Formula & Space group & Functional & Result \\
\hline
Na2LaCeTi4O12 & C2 & r2SCAN+U & nearest neighbours (Ti–O) 1.94 Å; nearest neighbours (Ce–O) 2.39 Å; nearest neighbours (La–O) 2.42 Å; nearest neighbours (Na–O) 2.42 Å \\
RbCrP$_{2}$Se$_{3}$S$_{4}$ & C2, #5 & r2SCAN+rVV10 & nearest neighbours (P–S) 2.02 Å; nearest neighbours (P–Se) 2.17 Å; nearest neighbours (Cr–S) 2.41 Å; nearest neighbours (Rb–S) 3.45 Å \\
Y-Zn-Ga compound YZn$_{5}$Ga$_{2}$ & Immm, #71 & r²SCAN & nearest neighbours (Zn–Ga) 2.47 Å; nearest neighbours (Y–Ga) 3.05 Å \\
CaRhN & P4/mmm & r²SCAN & nearest neighbours (Rh–N) 1.87 Å; nearest neighbours (Ca–N) 2.54 Å \\
Sc-Ni-Al compound ScNiAl$_{4}$ & Pmma, #51 & r²SCAN & nearest neighbours (Ni–Al) 2.30 Å; nearest neighbours (Sc–Ni) 2.79 Å \\
CuBrCl & Cmc21 & r2SCAN+rVV10 & nearest neighbours (Cu–Cl) 2.29 Å; nearest neighbours (Cu–Br) 2.41 Å \\
Mg$_{2}$AlSi$_{2}$ (magnesium aluminum silicide) & P4/mbm, #127 & r²SCAN & nearest neighbours (Si–Si) 2.34 Å; nearest neighbours (Al–Si) 2.57 Å; nearest neighbours (Mg–Si) 2.76 Å \\
TmScO$_{2}$Te & P2$_{1}$/m, #11 & r²SCAN & nearest neighbours (Sc–O) 2.05 Å; nearest neighbours (Tm–O) 2.19 Å; nearest neighbours (Sc–Te) 3.00 Å \\